non-crystalline SiO2 with 1 mol of OH per 6 mol of Si (simulation cell Si36O75H6), one N2 molecule, most favorable site in one cell, center to nearest glass atom 3.01 Å before insertion, shortest contact after insertion 3.02 Å for N–O | rev-vdW-DF2 on r²SCAN+rVV10 geometries (remark: not checked against measurements; the glass is a bond-switching model) | solution energy (from the free gas, negative if bound): -0.21 eV
NiSi [Pnma], Cu migration by the vacancy mechanism, on Si's site, paired with a vacancy of Si, axes b < a < c | r²SCAN | Bader charge of Cu (at the transition state): -0.04 e | magnetic moment of Cu (at the transition state): 0.0 μB | relaxation volume (at the transition state): -1.1 Å³ | shortest Cu-Si distance (at the transition state): 2.22 Å | shortest Cu-Ni distance (at the transition state): 2.34 Å